According to DD-PBE0 on HSE06 geometries, Be_C in 4H-SiC (4H polytype, charge -1, spin 1/2, on the quasi-cubic site of C, about Cs symmetry, nucleus: Si with 4 C at 1.89 to 1.91 Å, 3.15 Å from the atom with the most spin) (remark: the isotropic part lacks core polarization) has an isotropic hyperfine constant a(²⁹Si) of 4.54 MHz and a ²⁹Si anisotropic hyperfine parameter b (with A∥ = a + 2b) of -1.62 MHz.
According to optB88-vdW//rev-vdW-DF2, CCHCHCC* → CHCHC* + C2* on the Sc/Si-terminated ScSi(010) surface (lattice parameters c < a < b) (remark: the same calculation in rev-vdW-DF2 missed its lab check) has an Ea from the adsorbed reactant of 0.95 eV.
At the RPBE//r2SCAN+rVV10 level, the ligand transfer Cl* + Hhfac → hfac* + HCl, which hands hfac to a top Hf atom (originally bonded to 4 O and 3 Cl) on chlorinated monoclinic HfO2(-111), with 9.2 Cl per nm² (1.31 nm² cell) (remark: not checked against measurements; a far lower form of the product probably exists; includes the strain of a crowded layer) shows a reaction energy ΔE = E(separated products) − E(separated reactants) of 1.35 eV, an energy of reaction from the isolated reactants to the adsorbed products, without desorption of 1.43 eV and an energy to desorb the gaseous product of -0.08 eV.
According to r²SCAN, GaSb in F-43m (in shear on (111) along [11-2], other stresses relaxed) (remark: not checked against measurements) has an engineering shear strain at peak shear stress of 28 %.
At the binary-encounter-Bethe (BEB) theory on G0W0 levels//ωB97X-D3(BJ) level, gaseous SiH3(vinyl) (name: vinylsilane) (remark: not checked against measurements) shows a kiz (Maxwellian, Te = 2 eV) of 2e-16 m³/s, a kiz (Maxwellian, Te = 3 eV) of 1.8e-15 m³/s, a kiz (Maxwellian, Te = 5 eV) of 1.3e-14 m³/s and a kiz (Maxwellian, Te = 10 eV) of 7e-14 m³/s.
At the DD-RSH-CAM level, Sn on S's site in Ge4Se3S in P-1 (an ordered alloy) shows a shortest Sn–Ge separation, defect charge +4 of 2.70 Å, a displacement of Sn from the lattice site in charge state +4 of 1.77 Å, a shortest Sn–Ge separation, defect charge +2 of 2.69 Å, a displacement of Sn from the lattice site in charge state +2 of 0.65 Å, a shortest Sn–Ge separation, defect charge 0 of 2.70 Å and a displacement of Sn from the lattice site in charge state 0 of 0.14 Å.
According to r²SCAN, an Y_Hf-Va_O pair in HfZrO₄ in Pc (an ordered alloy, in its lowest form at each charge) (remark: not checked against measurements) has a relaxation volume ΔV_rel of the +1 charge state, Fermi energy at the valence band edge of 5.7 Å³, a relaxation volume (charge state +1, electron reservoir at the CBM) of 7.8 Å³, a change in formation energy per unit tensile biaxial strain in the (001) plane for charge state +1 with the Fermi level at the valence band maximum of -62 meV/% and a rate of change of formation energy with axial tensile strain, stress applied along [100] only, charge +1, electron chemical potential at the valence band maximum of -35 meV/%.
At the r²SCAN level, interstitial Be in Ti2AlN in P63/mmc (remark: not checked against measurements) shows a solution energy of Be relative to bulk Be of 1.03 eV.
According to r2SCAN ΔSCF, an O atom (of a hydroxyl; neighbours In at 2.15 Å (which has 5 O), In at 2.20 Å (6 O); H at 0.983 Å; 0.98 Å from the defect) at an O vacancy holding two H (charge 0; as one H on metal and a hydroxyl; the missing O was bonded to 3 In; nearest metals In at 2.0 Å, In at 2.2 Å, In at 2.3 Å, Zn at 3.0 Å and In at 3.2 Å) in InGaZnO₄ in the amorphous state (remark: a learned potential made the glass; includes a lasting rearrangement of the glass) has an oxygen 1s core-level binding energy minus its mean value in the film without defects of 0.85 eV.
According to r²SCAN, cleavage fracture on a (111) plane decorated with Ga_Ir substitutional defects in Ir in Fm3̄m (3.91 Ga per nm² or 1 per 4 primitive cells of the plane, neutral cell, cut between atomic planes 2.22 Å apart) has a traction at a rigid opening displacement of 0.25 Å of 34.1 GPa, a traction at a rigid opening displacement of 0.45 Å of 39.3 GPa, a traction at a rigid opening displacement of 0.65 Å of 36.2 GPa, a traction at a rigid opening displacement of 0.9 Å of 28.4 GPa, a traction at a rigid opening displacement of 1.4 Å of 14.6 GPa and a traction at a rigid opening displacement of 2.2 Å of 4.23 GPa.
According to r2SCAN-D4//ωB97X-D3(BJ), e⁻ + Pt(OH)(N,N'-dimethylacetamidinate) → Pt(OH)⁺ + N,N'-dimethylacetamidinate + 2 e⁻ in the gas phase (Me-amd: N,N'-dimethylacetamidinato) (remark: not checked against measurements) has an Eth (thermochemical, 0 K) of 13.14 eV.
According to binary-encounter-Bethe (BEB) theory on G0W0 levels//ωB97X-D3(BJ), gaseous RhCp(cod) (name: (1,5-cyclooctadiene)(cyclopentadienyl)rhodium) (remark: not checked against measurements) has a 8 eV total electron ionisation (EI) cross-section of 0.279 Å², a 10 eV total electron ionisation (EI) cross-section of 1.81 Å², a 12 eV total electron ionisation (EI) cross-section of 4.23 Å², a 15 eV total electron ionisation (EI) cross-section of 9.25 Å², a 20 eV total electron ionisation (EI) cross-section of 18.3 Å² and a 30 eV total electron ionisation (EI) cross-section of 31.0 Å².
At the r2SCAN+rVV10 with HSE06 band edges level, Mn_Pb in rock-salt PbS (with the pure elements as reservoirs) (remark: not checked against measurements) shows a midgap formation energy of -0.44 eV and a most stable charge state with the Fermi level at midgap of 0.00 e.
According to harmonic transition-state theory on optB88-vdW//rev-vdW-DF2, *C₂H₄ → *CH₂CH + *H on Ni₂Al₃(101̄1) (Al-terminated) (remark: the same calculation in rev-vdW-DF2 missed its lab check on barriers) has a 200 °C forward rate constant, log10(k/s⁻¹) of 0.0, a 300 °C forward rate constant, log10(k/s⁻¹) of 2.3, a 400 °C forward rate constant, log10(k/s⁻¹) of 3.9, a log10 of the reverse reaction rate per site in s⁻¹ at unit coverages and 300 °C of 4.4 and a log10 of the reactive sticking coefficient at 300 °C of -0.2.
According to harmonic transition-state theory on RPBE//rev-vdW-DF2, *CHCNH → *CCNH + *H over Pt(111) has a 200 °C forward rate constant, log10(k/s⁻¹) of 4.7, a 300 °C forward rate constant, log10(k/s⁻¹) of 6.2, a 400 °C forward rate constant, log10(k/s⁻¹) of 7.3 and a log10 of the reverse reaction rate per site in s⁻¹ at unit coverages and 300 °C of 6.4.
At the r2SCAN+rVV10//rev-vdW-DF2 level, CH2 adsorbed on Rh(111) precovered with 1.9 (Cp) per nm² (1.57 nm² cell) (remark: the same calculation in rev-vdW-DF2 missed its lab check on clean surfaces; the slab's lower magnetic state isn't used; the clean surface's cell may differ in width) shows a shift in adsorption energy vs. the clean surface (positive if weaker) of 0.11 eV.